Simulation summary

Formula  Symmetry  Method  Result
CeRuIn  C2/m  r²SCAN  electrons per atom (filled shells, Ce 5d) 2.4; band centre from the Fermi level (filled shells, Ce 5d) -2.54 eV; electrons per atom (filled shells, Ce 4f) 1.1; band centre from the Fermi level (filled shells, Ce 4f) -1.49 eV; electrons per atom (filled shells, Ru 4d) 7.2; band centre from the Fermi level (filled shells, Ru 4d) -2.58 eV
Zr$_8$Pd$_3$In  P4/mmm  r²SCAN  electrons per atom (filled shells, In 5p) 2.3; band centre from the Fermi level (filled shells, In 5p) -2.70 eV